Crystal, System, Method, Remark, Result
3-atom ruthenium cluster adsorbed on the hydrogen-passivated 4H-SiC(0001) surface (one H per outermost Si), "putative global minimum, including any reaction with the surface", rev-vdW-DF2, "the same calculation in r2SCAN+rVV10 missed its lab check; it reacts with the surface, and a lower structure may well be missing", energy gain per atom on clustering of isolated adatoms (positive if clustering is favourable) 0.55 eV
"a 4-atom Mn cluster on bare θ-TaN(0001), ending in Ta", "lowest form found, unreacted with the surface", GGA-PBEsol, the same calculation in r2SCAN+rVV10 missed its lab check, "energy gain per atom on clustering of isolated adatoms (positive if clustering is favourable) 0.32 eV; energy to remove one atom from the cluster as an isolated adatom 0.34 eV; per-atom atomization energy of the supported cluster, to free atoms and the bare surface 4.08 eV; fragmentation energy into adsorbed clusters of 2 and 2 atoms 0.50 eV"
Sb_2 cluster on a 1T-PtSe2 monolayer, "most stable configuration found, no reaction with the surface", r2SCAN+rVV10, this method missed its lab check; the intact adatom is only metastable, energy gain per atom on clustering of isolated adatoms (positive if clustering is favourable) 1.05 eV; energy to remove one atom from the cluster as an isolated adatom 2.10 eV
cluster of 6 indium atoms on hydroxylated monoclinic HfO2(-111) with 2.3 terminal OH per nm² and 2.3 bridging OH per nm², "most stable configuration found, no reaction with the surface", HSE06+D3(BJ)//r2SCAN+rVV10, the same calculation in r2SCAN+rVV10 missed its lab check, "energy gain per atom on clustering of isolated adatoms (positive if clustering is favourable) 0.46 eV; per-atom atomization energy of the supported cluster, to free atoms and the bare surface 1.99 eV; fragmentation energy into adsorbed clusters of 4 and 2 atoms 1.18 eV"
3-atom zinc cluster on the (110) surface of molybdenum, "most stable configuration found, no reaction with the surface", RPBE, the same calculation in r2SCAN+rVV10 missed its lab check, "energy gain per atom on clustering of isolated adatoms (positive if clustering is favourable) 0.08 eV; energy to remove one atom from the cluster as an isolated adatom 0.16 eV; formation energy per atom with respect to bulk metal -0.48 eV; per-atom atomization energy of the supported cluster, to free atoms and the bare surface 1.22 eV"
a 5-atom Co cluster on bare RuAl(110), "lowest form found, unreacted with the surface", r2SCAN+rVV10, this method missed its lab check; the program warned about an electronic state; the slab's magnetism may be an artefact, "energy gain per atom on clustering of isolated adatoms (positive if clustering is favourable) 0.32 eV; per-atom atomization energy of the supported cluster, to free atoms and the bare surface 4.33 eV; fragmentation energy into adsorbed clusters of 3 and 2 atoms 1.22 eV"
Sn_5 on single-layer MoTe2, "most stable configuration found, no reaction with the surface", rev-vdW-DF2, the same calculation in r2SCAN+rVV10 missed its lab check, energy gain per atom on clustering of isolated adatoms (positive if clustering is favourable) 1.47 eV; energy to remove one atom from the cluster as an isolated adatom 1.91 eV; fragmentation energy into adsorbed clusters of 3 and 2 atoms 2.10 eV
cluster of 5 Cu atoms on adsorbate-free Si(100) in the p(2×2) buckled-dimer reconstruction, "most stable configuration found, no reaction with the surface", r2SCAN+rVV10, this method missed its lab check; may include a change of the surface itself; an atom lies within the surface; includes the cost of raising sunken adatoms to the surface; the intact adatom is only metastable; rests on an intact structure that is metastable against reacting with the surface, energy gain per atom on clustering of isolated adatoms (positive if clustering is favourable) 0.13 eV; energy to remove one atom from the cluster as an isolated adatom 0.00 eV
"Ta_2 on NH-terminated TiN(111), NH filling every site of the next N layer", "putative global minimum, including any reaction with the surface", GGA-PBEsol, "the same calculation in r2SCAN+rVV10 missed its lab check; it reacts with the surface, and a lower structure may well be missing; an idealized termination", energy gain per atom on clustering of isolated adatoms (positive if clustering is favourable) 0.27 eV; formation energy per atom with respect to bulk metal -0.15 eV
cluster of 3 Pt atoms on adsorbate-free Ge(100) in the p(2×2) buckled-dimer reconstruction, "putative global minimum, including any reaction with the surface", r2SCAN+rVV10, "this method missed its lab check; an atom lies within the surface; it reacts with the surface, and a lower structure may well be missing", energy gain per atom on clustering of isolated adatoms (positive if clustering is favourable) 0.07 eV
2-atom antimony cluster on the bare (0001) face of β-Si3N4, "most stable configuration found, no reaction with the surface", rev-vdW-DF2, "the same calculation in r2SCAN+rVV10 missed its lab check; the surface is metastable, as it has a lower form", "energy gain per atom on clustering of isolated adatoms (positive if clustering is favourable) 0.73 eV; energy to remove one atom from the cluster as an isolated adatom 1.47 eV; per-atom atomization energy of the supported cluster, to free atoms and the bare surface 3.87 eV"
supported In_4 cluster on bare InP(110), "most stable configuration found, no reaction with the surface", HSE06+D3(BJ)//r2SCAN+rVV10, the same calculation in r2SCAN+rVV10 missed its lab check; the flat form isn't level, "energy gain per atom on clustering of isolated adatoms (positive if clustering is favourable) 0.32 eV; per-atom atomization energy of the supported cluster, to free atoms and the bare surface 2.44 eV; fragmentation energy into adsorbed clusters of 2 and 2 atoms 0.78 eV"
supported Ni_3 cluster on bare TiC(100), "most stable configuration found, no reaction with the surface", r2SCAN+rVV10, this method missed its lab check, "energy gain per atom on clustering of isolated adatoms (positive if clustering is favourable) 0.46 eV; energy to remove one atom from the cluster as an isolated adatom 0.76 eV; formation energy per atom with respect to bulk metal 1.13 eV; per-atom atomization energy of the supported cluster, to free atoms and the bare surface 3.72 eV"
Nb_6 on single-layer WS2, "most stable configuration found, no reaction with the surface", r2SCAN+rVV10, this method missed its lab check; the intact adatom is only metastable, energy gain per atom on clustering of isolated adatoms (positive if clustering is favourable) 2.40 eV; energy to remove one atom from the cluster as an isolated adatom 3.52 eV
W_6/C54-TiSi2(001) (bare), "most stable configuration found, no reaction with the surface", RPBE, "the same calculation in r2SCAN+rVV10 missed its lab check; rests on an intact structure that is metastable against reacting with the surface; the thin slab distorts; the surface is metastable, as it has a lower form", "energy gain per atom on clustering of isolated adatoms (positive if clustering is favourable) 1.34 eV; energy to remove one atom from the cluster as an isolated adatom 1.36 eV; formation energy per atom with respect to bulk metal 1.56 eV; per-atom atomization energy of the supported cluster, to free atoms and the bare surface 6.09 eV; fragmentation energy into adsorbed clusters of 4 and 2 atoms 1.66 eV; fragmentation energy into adsorbed clusters of 3 and 3 atoms 1.97 eV"
a 5-atom Co cluster on α-cristobalite SiO2(101) with 4.9 Cl per nm², "lowest form found, unreacted with the surface", rev-vdW-DF2, "the same calculation in r2SCAN+rVV10 missed its lab check; an atom lies within the surface; includes the cost of raising sunken adatoms to the surface; rests on an intact structure that is metastable against reacting with the surface; a cluster changed between flat and heaped in this method; the flat form may be barely stable, or a saddle; the heaped form may be barely stable, or a saddle", energy gain per atom on clustering of isolated adatoms (positive if clustering is favourable) 1.56 eV